DFT results

Calculations on AlH3Cl adsorbed on Al-terminated γ-TiAl(110) with rev-vdW-DF2 (remark: a bond is so stretched that an adsorbate may be little more than its pieces) yield a shortest bond from adsorbate Al to surface Ti of 2.76 Å, a shortest bond from adsorbate Al to surface Al of 2.77 Å, a shortest bond from adsorbate H to surface Ti of 1.85 Å, a shortest bond from adsorbate H to surface Al of 1.76 Å, a Al-Cl bond length within the adsorbate of 2.14 Å and a Al-H bond length within the adsorbate of 1.78 Å.
With rev-vdW-DF2, we obtain for Al(C₂H₅)F adsorbed on the Al-terminated Al₃Ti(110) surface a shortest bond from adsorbate Al to surface Ti of 2.69 Å, a shortest bond from adsorbate Al to surface Al of 2.80 Å, a shortest bond from adsorbate F to surface Al of 1.88 Å, a Al-C bond length within the adsorbate of 1.98 Å, a longest C-H bond length within the adsorbate of 1.11 Å and a C-C bond length within the adsorbate of 1.53 Å.